First-principles data

amorphous phase of InGaZnO4 (3 K/ps quench), Zn atom (bonded to 5 O; 3.26 Å from the defect) at interstitial H (charge -1; as a hydroxyl; nearest metals In at 2.5 Å, In at 2.5 Å, In at 2.7 Å, Zn at 2.8 Å and Zn at 2.8 Å) | r2SCAN (remark: such values missed their lab check; a learned potential made the glass; it may ionize in a larger cell; metals trap two of the electrons, and in HSE06 such forms are almost never as stable as charge +1; includes a lasting rearrangement of the glass) | quadrupole coupling C_Q of ⁶⁷Zn: -11.3 MHz | field-gradient asymmetry η: 0.71
Ga-Zn-O in the amorphous phase (Ga:Zn at. ratio 1:5), Zn atom (bonded to 4 O at 1.92 to 1.99 Å), undefected host, quenched structure no. 1 | LAK on r2SCAN geometries (remark: such values missed their lab check; a learned potential made the glass) | quadrupole coupling C_Q of ⁶⁷Zn: 15.6 MHz
a-InGaZnO (In:Ga:Zn = 2:1:1), Zn atom (bonded to 5 O; 3.29 Å from the defect) at interstitial H (charge -1; as H on metal; nearest metals In at 1.9 Å, In at 1.9 Å, In at 2.9 Å, Zn at 3.3 Å and Ga at 3.4 Å) | LAK on r2SCAN geometries (remark: such values missed their lab check; a learned potential made the glass; usually not the lowest form at this charge) | quadrupole coupling C_Q of ⁶⁷Zn: -22.5 MHz
In-Zn-O in the amorphous phase (In:Zn at. ratio 1:1), Zn atom (bonded to 4 O at 1.97 to 2.02 Å), undefected host, quenched structure no. 2 | LAK on r2SCAN geometries (remark: such values missed their lab check; a learned potential made the glass; the sign means little, as η is near 1) | quadrupole coupling C_Q of ⁶⁷Zn: 20.4 MHz